Calculated properties

Calculations on EtSH adsorbed on amorphous Al2O3 with 7.2 F per nm² (coverage 0.90 per nm², intact) with r2SCAN+rVV10 (remark: one small patch, and a learned potential made the glass; the surface is metastable, as it has a lower form; a bond of the surface opens) yield a d_min(S_ads-Al_surf) of 2.44 Å, a largest adsorption-induced change in S-C bond length of 0.010 Å and a largest adsorption-induced change in S-H bond length of 0.010 Å.

Calculations on S adatom on clean NiAl(110) (coverage 1.08 per nm²) with r2SCAN+rVV10 yield a d_min(S_ads-Al_surf) of 2.43 Å and a d_min(S_ads-Ni_surf) of 2.25 Å.